Simulation summary

Crystal & Space group & Method & Result \\
\hline
Na3Al(PO4)2 & C2/m & r2SCAN meta-GGA & electrons per atom (filled shells, Al 3p) 0.8; band centre from the valence band top (filled shells, Al 3p) -5.89 eV; electrons per atom (filled shells, P 3p) 1.1; band centre from the valence band top (filled shells, P 3p) -5.33 eV; electrons per atom (filled shells, O 2p) 5.1; band centre from the valence band top (filled shells, O 2p) -2.98 eV \\
ZnAmSbO & P4/nmm & r2SCAN meta-GGA & electrons per atom (filled shells, Am 6d) 1.4; band centre from the Fermi level (filled shells, Am 6d) -4.45 eV; electrons per atom (filled shells, Am 5f) 6.4; band centre from the Fermi level (filled shells, Am 5f) -0.85 eV; electrons per atom (filled shells, Zn 3d) 10; band centre from the Fermi level (filled shells, Zn 3d) -7.68 eV \\